[r2SCAN+SOC] Ta5W3 (P4/mmm, tetragonal), (110) facet, 4.6 Å slab: surface energy γ = 2.93 J m⁻²
[HSE06] α-MoB, (100) facet, 4.7 Å slab (remark: doubtful: it includes the strain energy of another functional's geometry): surface energy γ = 4.00 J m⁻²